DFT results

a-InGaZnO<sub>4</sub> obtained at a quenching rate of 270 K ps⁻¹, O atom (bonded to 2 In, 1 Ga and 1 Zn; 2.61 Å from the defect) at an O vacancy (charge +2; the missing O was bonded to 3 In and 1 Ga; nearest metals In at 2.2 Å, In at 2.3 Å, Ga at 2.3 Å, In at 2.7 Å and In at 3.4 Å) / LAK on r2SCAN geometries (remark: such values missed their lab check; a learned potential made the glass; the structure isn't a minimum in HSE06) / ¹⁷O quadrupole coupling C_Q (eQV_zz/h): -1.07 MHz